Relaxed structures from a DFT study of these cases:
- trihydrido(trimethylamine)aluminium adsorbed on a full inhibitor layer of (dimethylamino)trimethylsilane (bound by SiMe3(NMe2) + H* → SiC3H9* + C2H7N; 2.8 per nm²) on amorphous SiO2 with 4.1 OH per nm²
- the reaction AlH3(NMe3) → AlH3* + NMe3 (AlH3(NMe3) = trihydrido(trimethylamine)aluminium) at a full inhibitor layer of (dimethylamino)trimethylsilane (bound by SiMe3(NMe2) + H* → SiC3H9* + C2H7N; 2.8 per nm²) on amorphous SiO2 with 4.1 OH per nm²
- the reaction O-[C3H9Si]* + AlH3(NMe3) → O-AlH2(NMe3)* + [C3H9Si]H (AlH3(NMe3) = trihydrido(trimethylamine)aluminium) at a full inhibitor layer of (dimethylamino)trimethylsilane (bound by SiMe3(NMe2) + H* → SiC3H9* + C2H7N; 2.8 per nm²) on amorphous SiO2 with 4.1 OH per nm²
- the reaction O-H* + AlH3(NMe3) → O-AlH2(NMe3)* + H2 (AlH3(NMe3) = trihydrido(trimethylamine)aluminium) at a full inhibitor layer of (dimethylamino)trimethylsilane (bound by SiMe3(NMe2) + H* → SiC3H9* + C2H7N; 2.8 per nm²) on amorphous SiO2 with 4.1 OH per nm²
- trihydrido(trimethylamine)aluminium adsorbed on a full inhibitor layer of (dimethylamino)trimethylsilane (bound by SiMe3(NMe2) + H* → SiC3H9* + C2H7N; 2.8 per nm²), less one molecule per cell, on amorphous SiO2 with 4.1 OH per nm²
- the reaction AlH3(NMe3) → AlH3* + NMe3 (AlH3(NMe3) = trihydrido(trimethylamine)aluminium) at a full inhibitor layer of (dimethylamino)trimethylsilane (bound by SiMe3(NMe2) + H* → SiC3H9* + C2H7N; 2.8 per nm²), less one molecule per cell, on amorphous SiO2 with 4.1 OH per nm²
- the reaction O-H* + AlH3(NMe3) → O-AlH2(NMe3)* + H2 (AlH3(NMe3) = trihydrido(trimethylamine)aluminium) at a full inhibitor layer of (dimethylamino)trimethylsilane (bound by SiMe3(NMe2) + H* → SiC3H9* + C2H7N; 2.8 per nm²), less one molecule per cell, on amorphous SiO2 with 4.1 OH per nm²
- the reaction O-[C3H9Si]* + AlH3(NMe3) → O-AlH2(NMe3)* + [C3H9Si]H (AlH3(NMe3) = trihydrido(trimethylamine)aluminium) at a full inhibitor layer of (dimethylamino)trimethylsilane (bound by SiMe3(NMe2) + H* → SiC3H9* + C2H7N; 2.8 per nm²), less one molecule per cell, on amorphous SiO2 with 4.1 OH per nm²

They can include metastable forms and reference structures, such as a clean host or a free molecule. Learned potentials proposed many of the starting structures, and made any amorphous part.

A slab (AlC12H48NO60Si32), relaxed in r2SCAN+rVV10 with the first 34 atoms held:
154
Lattice="12.0481 0 0 -0.1842 12.0409 0 0 0 27.5" pbc="T T F"
H 6.495 8.504 6
H 1.397 2.37 6.221
H 5.891 4.253 6.189
H 11.44 11.547 6.235
O 0.269 11.591 6.618
O 0.771 2.226 6.933
O 8.161 3.645 7.092
H 10.633 4.226 7.212
Si 6.606 3.958 7.436
Si 6.571 8.685 7.449
Si 0.771 0.764 7.654
O 7.192 10.182 7.743
H 2.94 4.14 7.884
Si 9.444 3.98 8.027
O 5.941 2.668 8.148
O 7.549 7.546 8.092
O 5.076 8.57 8.086
O 2.237 0.405 8.21
O 6.488 5.182 8.481
O 9.145 0.083 8.704
O 11.695 0.874 8.784
O 9.067 5.368 8.81
O 3.884 10.753 8.875
O 9.703 2.679 8.951
Si 7.654 6.183 8.968
Si 7.948 10.878 9
Si 3.326 0.06 9.347
Si 10.2 1.178 9.301
Si 4.285 9.267 9.312
O 8.806 9.659 9.647
O 2.968 8.441 9.835
O 6.863 11.426 10.101
O 5.329 9.28 10.562
O 2.308 11.819 10.685
Si 3.013 4.302 9.328
O 3.041 5.898 9.452
O 4.472 1.16 9.661
Si 5.357 2.515 9.658
O 4.373 3.739 9.991
O 1.795 3.622 10.155
O 7.301 6.456 10.519
Si 2.866 7.019 10.569
O 6.538 2.634 10.768
O 10.329 1.095 10.907
Si 9.219 9.476 11.205
O 1.421 6.784 11.264
O 10.702 10.021 11.457
O 11.737 3.264 11.557
O 4.145 7.034 11.581
Si 1.303 3.328 11.673
O 9.018 7.963 11.712
Si 7.116 11.464 11.718
O 9.036 3.177 11.752
Si 10.447 2.366 11.92
Si 4.976 8.403 11.918
Si 7.596 2.456 11.977
Si 7.682 7.076 11.953
Si 2.001 0.307 12.129
O 7.886 0.87 12.084
O 8.213 10.365 12.088
O 1.986 1.94 12.209
O 0.307 11.863 12.354
O 6.415 7.963 12.531
O 1.698 4.588 12.649
Si 1.168 6.134 12.733
Si 11.388 10.653 12.778
O 5.917 11.175 12.775
O 3.977 9.245 12.872
O 7.996 5.954 13.058
O 11.696 6.166 13.291
O 0.228 9.417 13.33
O 2.745 11.627 13.255
O 10.688 1.862 13.424
O 7.073 2.86 13.458
O 1.923 7.215 13.707
O 10.288 11.292 13.798
Si 3.35 10.286 13.946
Si 1.117 8.509 14.327
Si 5.939 11.288 14.418
Si 10.217 0.727 14.475
H 4.251 3.312 14.651
Si 8.338 6.108 14.651
O 6.099 0.812 14.787
O 8.679 1.125 14.84
Si 7.269 1.921 14.784
H 5.089 4.861 14.813
Si 11.265 6.533 14.839
O 9.716 6.96 14.785
H 6.66 7.551 14.796
O 2.257 9.515 14.879
O 4.528 10.706 14.954
O 7.136 10.5 15.137
H 0.843 3.119 15.171
C 4.534 4.095 15.361
O 8.657 4.734 15.395
O 7.105 6.905 15.356
O 0.07 7.847 15.371
H 1.974 1.782 15.468
H 3.606 4.542 15.725
O 11.081 0.741 15.812
H 7.975 4.136 15.751
O 11.644 5.268 15.751
C 1.282 2.484 15.942
O 6.997 2.84 16.09
H 9.343 8.617 16.257
H 10.033 10.237 16.366
H 2.277 6.823 16.53
H 1.861 3.132 16.604
H 11.834 5.423 16.7
Si 7.596 10.303 16.741
Si 5.548 3.404 16.759
H 3.523 8.06 16.833
C 9.289 9.562 16.794
Si 12.012 1.585 16.893
H 4.435 1.19 16.952
H 6.206 8.261 17.103
H 10.371 3.407 17.154
C 3.052 7.154 17.222
H 8.612 0.543 17.326
H 3.799 6.369 17.325
H 1.163 11.658 17.401
H 6.863 0.437 17.545
H 6.428 5.609 17.497
H 5.339 9.751 17.534
C 4.657 2.021 17.625
C 6.306 9.241 17.57
C 7.617 11.931 17.648
H 0.771 8.388 17.69
C 10.884 2.723 17.835
H 9.567 9.379 17.836
C 0.727 0.292 17.998
H 3.71 2.408 18.011
C 6.072 4.698 17.984
H 0.153 5.849 18.129
H 2.102 9.477 18.156
H 10.13 2.154 18.384
C 1.532 8.588 18.442
H 5.225 1.641 18.477
N 2.439 7.421 18.545
H 11.825 11.736 18.499
H 11.436 3.328 18.559
H 6.874 4.316 18.621
H 5.229 4.952 18.632
H 6.569 9.089 18.621
H 7.756 11.724 18.714
H 1.364 0.741 18.764
H 2.435 4.607 18.867
Al 1.405 5.804 19.145
H 4.085 8.578 19.214
H 1.057 8.757 19.408
C 3.5 7.713 19.535
H 4.158 6.849 19.622
H 3.038 7.913 20.5
H 1.032 6.156 20.656

A slab (AlC12H48NO60Si32), relaxed in r2SCAN+rVV10 with the first 34 atoms held:
154
Lattice="12.0481 0 0 -0.1842 12.0409 0 0 0 27.5" pbc="T T F"
H 6.495 8.504 6
H 1.397 2.37 6.221
H 5.891 4.253 6.189
H 11.44 11.547 6.235
O 0.269 11.591 6.618
O 0.771 2.226 6.933
O 8.161 3.645 7.092
H 10.633 4.226 7.212
Si 6.606 3.958 7.436
Si 6.571 8.685 7.449
Si 0.771 0.764 7.654
O 7.192 10.182 7.743
H 2.94 4.14 7.884
Si 9.444 3.98 8.027
O 5.941 2.668 8.148
O 7.549 7.546 8.092
O 5.076 8.57 8.086
O 2.237 0.405 8.21
O 6.488 5.182 8.481
O 9.145 0.083 8.704
O 11.695 0.874 8.784
O 9.067 5.368 8.81
O 3.884 10.753 8.875
O 9.703 2.679 8.951
Si 7.654 6.183 8.968
Si 7.948 10.878 9
Si 3.326 0.06 9.347
Si 10.2 1.178 9.301
Si 4.285 9.267 9.312
O 8.806 9.659 9.647
O 2.968 8.441 9.835
O 6.863 11.426 10.101
O 5.329 9.28 10.562
O 2.308 11.819 10.685
Si 3.012 4.301 9.328
O 3.038 5.898 9.449
O 4.472 1.16 9.661
Si 5.357 2.515 9.658
O 4.373 3.739 9.993
O 1.793 3.62 10.153
O 7.302 6.456 10.52
Si 2.866 7.019 10.567
O 6.541 2.636 10.763
O 10.33 1.096 10.908
Si 9.218 9.477 11.206
O 1.421 6.784 11.261
O 10.699 10.027 11.464
O 11.736 3.265 11.557
O 4.148 7.031 11.578
Si 1.303 3.327 11.673
O 9.021 7.963 11.711
Si 7.113 11.464 11.719
O 9.035 3.177 11.758
Si 10.447 2.368 11.922
Si 4.977 8.401 11.917
Si 7.593 2.457 11.976
Si 7.684 7.075 11.953
Si 2.003 0.305 12.131
O 7.882 0.871 12.082
O 8.21 10.365 12.089
O 1.986 1.939 12.206
O 0.312 11.858 12.364
O 6.416 7.962 12.531
O 1.701 4.588 12.646
Si 1.17 6.134 12.729
Si 11.383 10.654 12.788
O 5.916 11.175 12.778
O 3.975 9.24 12.87
O 7.999 5.954 13.059
O 11.698 6.162 13.286
O 0.211 9.412 13.348
O 2.751 11.625 13.255
O 10.692 1.865 13.426
O 7.053 2.861 13.45
O 1.924 7.216 13.702
O 10.289 11.3 13.81
Si 3.351 10.28 13.946
Si 1.114 8.502 14.332
Si 5.937 11.288 14.422
Si 10.205 0.739 14.479
H 4.279 3.368 14.651
Si 8.34 6.107 14.653
O 6.084 0.814 14.789
O 8.662 1.129 14.821
Si 7.252 1.924 14.778
Si 11.271 6.518 14.838
O 9.724 6.951 14.787
H 6.675 7.565 14.795
H 5.074 4.932 14.882
O 2.257 9.51 14.877
O 4.529 10.694 14.955
O 7.139 10.508 15.141
H 1.954 1.738 15.21
H 0.849 3.133 15.227
C 4.533 4.13 15.393
O 8.652 4.732 15.397
O 7.111 6.914 15.356
O 0.08 7.826 15.379
O 11.646 5.241 15.736
O 11.035 0.774 15.835
H 7.972 4.13 15.751
H 3.591 4.539 15.766
C 1.349 2.388 15.85
O 6.989 2.844 16.084
H 9.347 8.616 16.254
H 10.043 10.235 16.348
H 2.031 2.925 16.515
H 2.324 6.839 16.527
H 11.87 5.382 16.68
Si 7.611 10.315 16.743
Si 5.554 3.417 16.776
C 9.301 9.564 16.785
Si 0.123 1.42 16.851
H 3.517 8.119 16.866
H 1.269 11.387 16.924
H 4.412 1.216 16.966
H 6.232 8.271 17.134
C 3.089 7.179 17.225
H 8.648 0.553 17.318
H 3.87 6.424 17.295
H 6.899 0.458 17.544
H 6.469 5.607 17.515
H 5.35 9.762 17.528
C 4.671 2.031 17.646
H 10.743 3.294 17.579
C 6.321 9.261 17.583
C 7.649 11.947 17.645
H 0.771 8.306 17.741
C 0.766 12.006 17.673
H 9.585 9.386 17.828
C 6.105 4.7 18.003
H 3.747 2.426 18.076
C 11.265 2.477 18.084
H 0.233 5.747 18.109
H 0.035 11.38 18.192
H 2.053 9.428 18.262
H 1.7 0.288 18.4
H 5.267 1.628 18.468
C 1.521 8.503 18.506
H 10.524 1.887 18.63
H 6.906 4.306 18.634
N 2.476 7.371 18.561
H 6.574 9.132 18.639
H 5.269 4.962 18.656
H 7.792 11.742 18.711
H 11.95 2.913 18.816
H 2.572 4.546 18.764
Al 1.503 5.695 19.106
H 4.079 8.57 19.261
H 1.035 8.607 19.476
H 4.225 6.833 19.608
C 3.531 7.671 19.555
H 3.069 7.817 20.53
H 1.146 5.972 20.638

A slab (C9H36O60Si32), relaxed in r2SCAN+rVV10 with the first 34 atoms held:
137
Lattice="12.0481 0 0 -0.1842 12.0409 0 0 0 27.5" pbc="T T F"
H 6.495 8.504 6
H 1.397 2.37 6.221
H 5.891 4.253 6.189
H 11.44 11.547 6.235
O 0.269 11.591 6.618
O 0.771 2.226 6.933
O 8.161 3.645 7.092
H 10.633 4.226 7.212
Si 6.606 3.958 7.436
Si 6.571 8.685 7.449
Si 0.771 0.764 7.654
O 7.192 10.182 7.743
H 2.94 4.14 7.884
Si 9.444 3.98 8.027
O 5.941 2.668 8.148
O 7.549 7.546 8.092
O 5.076 8.57 8.086
O 2.237 0.405 8.21
O 6.488 5.182 8.481
O 9.145 0.083 8.704
O 11.695 0.874 8.784
O 9.067 5.368 8.81
O 3.884 10.753 8.875
O 9.703 2.679 8.951
Si 7.654 6.183 8.968
Si 7.948 10.878 9
Si 3.326 0.06 9.347
Si 10.2 1.178 9.301
Si 4.285 9.267 9.312
O 8.806 9.659 9.647
O 2.968 8.441 9.835
O 6.863 11.426 10.101
O 5.329 9.28 10.562
O 2.308 11.819 10.685
Si 3.012 4.302 9.329
O 3.031 5.898 9.463
O 4.471 1.161 9.661
Si 5.357 2.515 9.658
O 4.375 3.742 9.99
O 1.798 3.612 10.152
O 7.289 6.451 10.516
Si 2.857 7.023 10.577
O 6.541 2.634 10.765
O 10.34 1.097 10.906
Si 9.219 9.474 11.207
O 1.414 6.784 11.279
O 10.705 10 11.477
O 11.742 3.275 11.565
O 4.138 7.042 11.589
O 9.047 3.183 11.74
Si 1.31 3.328 11.674
O 9.01 7.958 11.701
Si 7.121 11.471 11.718
Si 10.456 2.369 11.916
Si 7.671 7.078 11.943
Si 4.972 8.41 11.922
Si 7.608 2.459 11.966
Si 1.997 0.298 12.13
O 7.904 0.875 12.075
O 8.214 10.366 12.087
O 1.974 1.932 12.209
O 0.311 11.835 12.365
O 6.412 7.965 12.53
O 1.721 4.586 12.646
Si 1.19 6.133 12.756
Si 11.389 10.629 12.802
O 5.926 11.204 12.782
O 3.993 9.262 12.881
O 7.985 5.953 13.049
O 2.747 11.632 13.255
O 10.69 1.863 13.421
O 7.097 2.872 13.448
O 11.736 6.13 13.365
O 0.209 9.393 13.384
O 1.953 7.224 13.707
O 10.285 11.288 13.807
Si 3.357 10.297 13.957
Si 1.143 8.497 14.362
Si 5.94 11.317 14.427
Si 10.226 0.725 14.475
H 4.284 3.518 14.603
Si 8.353 6.171 14.623
H 5.249 4.995 14.72
O 9.71 7.055 14.713
O 6.112 0.845 14.8
Si 7.287 1.943 14.782
H 6.632 7.559 14.819
O 8.695 1.142 14.852
Si 11.242 6.572 14.879
O 2.272 9.523 14.887
H 0.635 3.244 15.022
O 4.525 10.749 14.957
H 1.881 2 15.226
O 7.126 10.519 15.151
C 4.645 4.287 15.291
O 8.729 4.807 15.397
O 7.114 6.92 15.355
O 0.126 7.805 15.414
H 8.051 4.173 15.712
H 3.77 4.827 15.664
O 11.105 0.753 15.805
C 1.18 2.65 15.758
O 11.393 5.367 15.939
H 10.586 4.838 16.014
O 7.044 2.909 16.062
H 9.288 8.632 16.341
H 1.761 3.35 16.363
H 9.966 10.257 16.428
Si 5.606 3.548 16.702
H 4.398 1.382 16.844
Si 0.02 1.649 16.812
Si 7.521 10.307 16.776
C 9.222 9.585 16.863
H 6.196 8.227 17.128
H 1.42 11.844 17.242
H 10.129 3.129 17.252
H 8.495 0.567 17.355
C 4.629 2.2 17.529
H 6.716 5.626 17.468
H 5.233 9.675 17.463
H 6.743 0.432 17.554
C 6.225 9.226 17.561
C 7.506 11.944 17.673
C 0.958 0.432 17.859
H 3.68 2.616 17.879
C 10.935 2.701 17.856
C 6.162 4.813 17.94
H 9.496 9.421 17.909
H 11.464 3.526 18.337
H 5.147 1.791 18.399
H 5.298 5.254 18.444
H 0.09 11.817 18.403
H 1.59 0.939 18.592
H 10.461 2.099 18.635
H 6.436 9.119 18.629
H 6.797 4.356 18.702
H 7.636 11.749 18.742

A slab (C9H36O60Si32), relaxed in r2SCAN+rVV10 with the first 34 atoms held:
137
Lattice="12.0481 0 0 -0.1842 12.0409 0 0 0 27.5" pbc="T T F"
H 6.495 8.504 6
H 1.397 2.37 6.221
H 5.891 4.253 6.189
H 11.44 11.547 6.235
O 0.269 11.591 6.618
O 0.771 2.226 6.933
O 8.161 3.645 7.092
H 10.633 4.226 7.212
Si 6.606 3.958 7.436
Si 6.571 8.685 7.449
Si 0.771 0.764 7.654
O 7.192 10.182 7.743
H 2.94 4.14 7.884
Si 9.444 3.98 8.027
O 5.941 2.668 8.148
O 7.549 7.546 8.092
O 5.076 8.57 8.086
O 2.237 0.405 8.21
O 6.488 5.182 8.481
O 9.145 0.083 8.704
O 11.695 0.874 8.784
O 9.067 5.368 8.81
O 3.884 10.753 8.875
O 9.703 2.679 8.951
Si 7.654 6.183 8.968
Si 7.948 10.878 9
Si 3.326 0.06 9.347
Si 10.2 1.178 9.301
Si 4.285 9.267 9.312
O 8.806 9.659 9.647
O 2.968 8.441 9.835
O 6.863 11.426 10.101
O 5.329 9.28 10.562
O 2.308 11.819 10.685
Si 3.013 4.302 9.327
O 3.041 5.898 9.452
O 4.471 1.16 9.661
Si 5.356 2.515 9.656
O 4.374 3.74 9.991
O 1.796 3.616 10.149
O 7.289 6.453 10.515
Si 2.86 7.019 10.569
O 6.542 2.637 10.758
O 10.337 1.099 10.907
Si 9.212 9.479 11.212
O 1.414 6.774 11.259
O 10.693 10.013 11.501
O 11.739 3.275 11.556
O 4.138 7.038 11.584
O 9.042 3.186 11.745
Si 1.306 3.326 11.669
O 9.008 7.961 11.704
Si 7.114 11.476 11.719
Si 10.452 2.374 11.916
Si 7.671 7.078 11.943
Si 4.971 8.406 11.919
Si 7.601 2.463 11.965
Si 1.994 0.294 12.13
O 7.899 0.88 12.072
O 8.203 10.368 12.091
O 1.971 1.929 12.202
O 0.31 11.832 12.373
O 6.41 7.963 12.531
O 1.717 4.582 12.642
Si 1.185 6.129 12.737
Si 11.379 10.64 12.827
O 5.916 11.215 12.782
O 3.991 9.257 12.878
O 7.985 5.951 13.046
O 11.727 6.134 13.335
O 2.741 11.623 13.256
O 10.69 1.878 13.424
O 7.07 2.877 13.439
O 0.183 9.396 13.418
O 1.946 7.223 13.685
O 10.298 11.316 13.847
Si 3.353 10.287 13.955
Si 1.134 8.482 14.363
Si 5.928 11.325 14.427
Si 10.209 0.762 14.493
Si 8.351 6.162 14.621
H 4.245 3.524 14.662
O 9.713 7.037 14.717
O 6.085 0.852 14.804
O 8.665 1.152 14.829
Si 7.259 1.953 14.776
H 5.199 5.009 14.779
H 6.633 7.553 14.817
H 1.889 1.812 14.935
Si 11.243 6.541 14.86
O 2.27 9.505 14.883
O 4.519 10.74 14.956
O 7.122 10.534 15.147
H 0.799 3.192 15.169
C 4.609 4.29 15.352
O 8.722 4.793 15.389
O 7.115 6.915 15.354
O 0.135 7.76 15.415
C 1.368 2.414 15.684
H 8.044 4.163 15.713
H 3.734 4.819 15.742
O 11.026 0.859 15.856
H 10.566 4.781 15.928
O 11.388 5.295 15.877
O 7.026 2.918 16.057
H 2.128 2.915 16.285
H 9.265 8.593 16.369
H 9.963 10.211 16.353
H 1.346 11.297 16.552
Si 5.608 3.556 16.738
Si 0.265 1.376 16.76
C 9.224 9.573 16.842
Si 7.531 10.317 16.766
H 4.4 1.391 16.926
H 6.169 8.26 17.109
H 8.56 0.553 17.351
C 0.967 11.904 17.378
H 6.803 0.466 17.53
H 6.726 5.643 17.468
H 5.245 9.721 17.49
C 4.673 2.201 17.605
C 6.228 9.25 17.561
C 7.549 11.954 17.661
H 11.119 3.267 17.829
H 9.523 9.459 17.888
H 2.005 0.136 18.004
H 3.751 2.614 18.023
C 6.189 4.828 17.956
H 0.304 11.272 17.975
C 11.618 2.361 18.178
H 5.245 1.783 18.435
H 5.335 5.265 18.48
H 6.458 9.116 18.621
H 10.894 1.77 18.743
H 6.845 4.378 18.705
H 7.661 11.759 18.732
H 0.36 2.669 18.867

A slab (AlC12H48NO60Si32), relaxed in r2SCAN+rVV10 with the first 34 atoms held:
154
Lattice="12.0481 0 0 -0.1842 12.0409 0 0 0 27.5" pbc="T T F"
H 6.495 8.504 6
H 1.397 2.37 6.221
H 5.891 4.253 6.189
H 11.44 11.547 6.235
O 0.269 11.591 6.618
O 0.771 2.226 6.933
O 8.161 3.645 7.092
H 10.633 4.226 7.212
Si 6.606 3.958 7.436
Si 6.571 8.685 7.449
Si 0.771 0.764 7.654
O 7.192 10.182 7.743
H 2.94 4.14 7.884
Si 9.444 3.98 8.027
O 5.941 2.668 8.148
O 7.549 7.546 8.092
O 5.076 8.57 8.086
O 2.237 0.405 8.21
O 6.488 5.182 8.481
O 9.145 0.083 8.704
O 11.695 0.874 8.784
O 9.067 5.368 8.81
O 3.884 10.753 8.875
O 9.703 2.679 8.951
Si 7.654 6.183 8.968
Si 7.948 10.878 9
Si 3.326 0.06 9.347
Si 10.2 1.178 9.301
Si 4.285 9.267 9.312
O 8.806 9.659 9.647
O 2.968 8.441 9.835
O 6.863 11.426 10.101
O 5.329 9.28 10.562
O 2.308 11.819 10.685
Si 3.012 4.311 9.334
O 3.012 5.904 9.485
O 4.467 1.166 9.662
Si 5.355 2.518 9.654
O 4.381 3.751 9.986
O 1.807 3.618 10.168
O 7.316 6.413 10.536
Si 2.845 7.032 10.6
O 6.551 2.634 10.746
O 10.351 1.076 10.9
Si 9.226 9.471 11.205
O 1.413 6.795 11.328
O 10.711 9.999 11.481
O 11.747 3.269 11.555
O 4.134 7.052 11.602
O 9.072 3.163 11.713
Si 1.312 3.337 11.687
O 9.021 7.951 11.689
Si 7.132 11.473 11.718
Si 10.478 2.345 11.91
Si 7.625 2.458 11.936
Si 4.977 8.417 11.921
Si 7.676 7.083 11.953
Si 2.006 0.306 12.131
O 7.92 0.877 12.057
O 8.221 10.364 12.089
O 1.981 1.941 12.221
O 0.321 11.841 12.364
O 6.43 8.002 12.491
O 1.698 4.589 12.676
Si 1.19 6.144 12.813
Si 11.413 10.624 12.799
O 5.951 11.233 12.805
O 4.022 9.289 12.883
O 7.961 6.043 13.16
O 0.272 9.4 13.345
O 2.766 11.652 13.254
O 10.749 1.8 13.394
O 7.115 2.901 13.407
O 11.759 6.166 13.472
H 9.819 4.327 13.648
O 1.986 7.225 13.749
O 10.318 11.264 13.833
Si 3.392 10.323 13.956
H 10.249 4.106 14.21
Si 1.185 8.524 14.363
Si 5.963 11.369 14.446
Si 10.238 0.716 14.475
H 4.286 3.439 14.534
H 5.129 4.99 14.633
Si 8.294 6.516 14.694
O 9.719 7.28 14.681
O 6.141 0.899 14.816
O 8.708 1.177 14.804
Si 7.315 2.003 14.757
Si 11.211 6.687 14.946
H 6.96 8.309 14.857
O 2.321 9.538 14.884
O 4.548 10.796 14.963
H 1.417 2.47 15.112
C 4.583 4.242 15.215
O 7.141 10.561 15.188
O 7.121 7.458 15.281
O 0.149 7.913 15.44
H 3.668 4.716 15.58
H 7.938 4.437 15.737
O 8.473 5.262 15.719
O 11.043 0.776 15.846
H 1.845 11.794 15.932
O 7.068 3.029 15.99
H 0.331 3.546 16.002
C 1.032 2.715 16.107
O 11.174 5.59 16.086
H 9.924 10.064 16.103
Si 5.602 3.605 16.635
H 1.882 3.06 16.7
Si 0.246 1.196 16.837
Si 7.585 10.442 16.82
H 4.486 1.389 16.88
H 9.258 8.609 16.857
C 9.28 9.697 16.905
C 1.304 11.858 16.876
H 0.837 10.887 17.06
H 8.664 0.69 17.321
Al 9.946 5.36 17.344
H 6.448 5.838 17.345
H 6.161 8.451 17.256
H 6.903 0.65 17.474
C 4.721 2.232 17.533
C 7.817 0.079 17.633
H 9.633 3.847 17.746
C 6.285 9.44 17.695
H 5.321 9.955 17.669
H 2.045 12.028 17.661
C 6.053 4.946 17.833
H 1.02 5.265 17.777
H 3.779 2.622 17.93
H 9.082 6.6 17.876
H 0.068 7.452 17.944
H 9.74 9.981 17.857
H 5.303 1.868 18.382
H 5.164 5.241 18.398
C 11.56 1.391 18.537
H 6.804 4.596 18.545
H 10.778 2.153 18.554
H 0.314 3.906 18.664
C 0.552 4.966 18.712
H 6.567 9.309 18.743
H 7.724 11.954 18.712
H 11.11 0.44 18.835
N 11.358 5.734 18.891
C 11.677 7.173 18.901
H 10.759 7.74 19.046
H 0.271 1.64 19.283
H 1.24 5.148 19.547
H 0.337 7.399 19.708
H 10.514 4.291 20.159
C 10.719 5.361 20.161
H 9.778 5.903 20.257
H 11.37 5.607 21.009

A slab (AlC12H46NO60Si32), relaxed in r2SCAN+rVV10 with the first 34 atoms held:
152
Lattice="12.0481 0 0 -0.1842 12.0409 0 0 0 27.5" pbc="T T F"
H 6.495 8.504 6
H 1.397 2.37 6.221
H 5.891 4.253 6.189
H 11.44 11.547 6.235
O 0.269 11.591 6.618
O 0.771 2.226 6.933
O 8.161 3.645 7.092
H 10.633 4.226 7.212
Si 6.606 3.958 7.436
Si 6.571 8.685 7.449
Si 0.771 0.764 7.654
O 7.192 10.182 7.743
H 2.94 4.14 7.884
Si 9.444 3.98 8.027
O 5.941 2.668 8.148
O 7.549 7.546 8.092
O 5.076 8.57 8.086
O 2.237 0.405 8.21
O 6.488 5.182 8.481
O 9.145 0.083 8.704
O 11.695 0.874 8.784
O 9.067 5.368 8.81
O 3.884 10.753 8.875
O 9.703 2.679 8.951
Si 7.654 6.183 8.968
Si 7.948 10.878 9
Si 3.326 0.06 9.347
Si 10.2 1.178 9.301
Si 4.285 9.267 9.312
O 8.806 9.659 9.647
O 2.968 8.441 9.835
O 6.863 11.426 10.101
O 5.329 9.28 10.562
O 2.308 11.819 10.685
Si 3.011 4.304 9.331
O 3.014 5.899 9.47
O 4.469 1.165 9.663
Si 5.356 2.518 9.655
O 4.378 3.748 9.988
O 1.804 3.606 10.157
O 7.294 6.442 10.519
Si 2.843 7.025 10.586
O 6.551 2.64 10.749
O 10.342 1.099 10.907
Si 9.216 9.479 11.209
O 1.404 6.782 11.298
O 10.697 10.017 11.484
O 11.749 3.269 11.561
O 4.132 7.041 11.59
O 9.057 3.187 11.744
Si 1.316 3.327 11.679
O 9.012 7.959 11.696
Si 7.122 11.479 11.718
Si 10.464 2.368 11.922
Si 7.676 7.076 11.942
Si 4.975 8.404 11.915
Si 7.614 2.467 11.952
Si 2.003 0.303 12.13
O 7.911 0.884 12.062
O 8.206 10.367 12.091
O 1.991 1.937 12.22
O 0.309 11.862 12.357
O 6.416 7.967 12.521
O 1.719 4.582 12.656
Si 1.177 6.124 12.778
Si 11.394 10.652 12.799
O 5.928 11.231 12.787
O 4.01 9.267 12.875
O 7.98 5.966 13.069
O 2.746 11.627 13.256
O 10.706 1.869 13.43
O 7.079 2.889 13.422
O 11.737 6.108 13.42
O 0.244 9.425 13.355
O 1.948 7.219 13.717
O 10.304 11.309 13.824
Si 3.375 10.296 13.951
Si 1.149 8.512 14.344
Si 5.945 11.345 14.432
Si 10.209 0.749 14.487
H 4.194 3.37 14.641
Si 8.328 6.281 14.633
H 5.06 4.909 14.703
O 9.696 7.14 14.68
H 6.618 7.686 14.739
O 6.095 0.873 14.809
O 8.668 1.165 14.812
Si 7.268 1.975 14.763
Si 11.217 6.607 14.91
O 2.306 9.5 14.874
O 4.536 10.756 14.956
H 1.483 2.355 15.196
O 7.141 10.557 15.153
C 4.516 4.177 15.305
O 7.077 7.058 15.307
O 0.108 7.872 15.399
O 8.661 4.937 15.494
H 7.982 4.25 15.706
H 3.614 4.665 15.685
O 11 0.796 15.866
H 1.728 11.648 15.919
O 7.018 2.972 16.019
O 11.262 5.49 16.03
H 0.418 3.47 16.056
H 9.959 10.075 16.126
C 1.084 2.614 16.183
Si 5.57 3.54 16.698
H 9.256 8.542 16.658
H 1.932 2.923 16.797
C 9.275 9.615 16.842
Si 7.582 10.366 16.767
Si 0.218 1.12 16.872
H 4.456 1.327 16.949
C 1.203 11.72 16.87
H 0.689 10.77 17.04
Al 9.999 5.172 17.228
H 6.238 8.319 17.163
H 8.636 0.609 17.332
H 6.549 5.717 17.387
H 6.878 0.537 17.496
C 4.717 2.157 17.609
H 9.723 3.656 17.642
C 6.297 9.312 17.605
H 5.31 9.779 17.55
H 1.963 11.833 17.649
C 7.618 12.017 17.638
H 9.035 6.376 17.672
H 1.021 5.175 17.829
H 9.682 9.777 17.845
C 6.069 4.873 17.885
H 0.013 7.343 17.896
H 3.791 2.539 18.048
H 5.33 1.775 18.428
H 5.189 5.254 18.41
C 11.553 1.29 18.585
H 10.784 2.062 18.63
H 6.766 4.484 18.632
H 0.307 3.822 18.723
C 0.513 4.891 18.749
H 6.553 9.192 18.662
H 7.72 11.83 18.712
N 11.291 5.627 18.837
C 11.568 7.075 18.83
H 11.091 0.338 18.865
H 10.627 7.616 18.897
H 0.279 1.507 19.325
H 1.151 5.118 19.612
H 0.165 7.343 19.675
H 10.406 4.192 20.087
C 10.587 5.266 20.076
H 9.631 5.789 20.103
H 11.181 5.546 20.954
